DFT results

When N-site-doped GaN (P63mc, [F]/([F]+[N]) = 2.78%, N_F = 1.2×10²¹ cm⁻³) (periodic array of neutral dopants, at the undoped r2SCAN lattice, site symmetry m) is calculated with DFT (r2SCAN) (remark: not checked against measurements; another form is close in energy, and other methods may prefer it), the average F nearest-neighbor distance is 2.238 Å, the shortest bond length around F is 1.919 Å, the maximum nearest-neighbor (NN) distance d_max of F is 2.863 Å, the displacement of the F atom from its ideal lattice site is 1.10 Å, the average bond length of the replaced host atom before doping is 1.948 Å and the average linear lattice strain if the cell were allowed to relax is 0.194 %.